DFT results

- gas-phase dissociative electron attachment e⁻ + SnMe(NH2)3 → SnMe(NH2)2⁻ + NH2: PBE0-D3(BJ)//ωB97X-D3(BJ) (remark: not checked against measurements) thermochemical onset at 0 K 1.34 eV